cristobalite-like GeSe$_{2}$ [I$\bar{4}$2d], iodine dopant on a selenium site (ISe) by DFT-HSE06 => nearest-neighbor I-Ge distance (charge state +1) 2.67 Å, off-center distance of the I dopant, charge state +1 0.05 Å, nearest-neighbor I-Ge distance (charge state -1) 2.50 Å, off-center distance of the I dopant, charge state -1 0.16 Å